Compound & Case & Functional & Remark & Binding energy relative to an isolated H atom with the Fermi level at the Ge valence band maximum (positive = bound) [eV] & H detachment energy to a free atom (electron chemical potential at Ge midgap, positive if bound) [eV] \\
\hline
a regular Ge-Ge bond with added H near the interface of nitrided GeO2 on Ge(001) & 1.1 Å into the Ge from interface 2 & HSE06 hybrid DFT & one site in one model; the passivant doesn't stay bonded at the defect; not checked against measurements & 2.50 & 2.17 \\